Simulation summary

LaIrCu (C2/m), neutral Ir vacancy, 36-atom cell | HSE | density of states within about 0.4 eV of the Fermi level 0.398 states/eV per atom